Sc2IrPtIn4 in Amm2, No. 38 by r2SCAN meta-GGA => field gradient Vzz (Ir) 14.5 ×10²¹ V/m², field gradient's asymmetry (Ir) 0.28, quadrupole coupling size (Ir) 286 MHz, highest NQR line (Ir) 145 MHz, field gradient Vzz (Pt) 16.4 ×10²¹ V/m², field gradient's asymmetry (Pt) 0.13